DFT results

With optB86b-vdW on r2SCAN geometries, we obtain for dissolved Mg in ScAl (space group Pm-3m) (Δμ<sub>i</sub> ≤ 0 and vacancy E<sub>f</sub> ≥ 0 as the only bounds on the rich limits, no limits from other compounds) (remark: the same calculation in r2SCAN missed its lab check; this route is in doubt) an equilibrium activation energy of diffusion by Sc vacancies, from its most stable site (Sc-rich) of 3.89 eV, an equilibrium activation energy of diffusion by Al vacancies, from its most stable site (Sc-rich) of 3.12 eV, an equilibrium activation energy of diffusion by Sc vacancies, from its most stable site (Al-rich) of 1.70 eV and an equilibrium activation energy of diffusion by Al vacancies, from its most stable site (Al-rich) of 4.73 eV.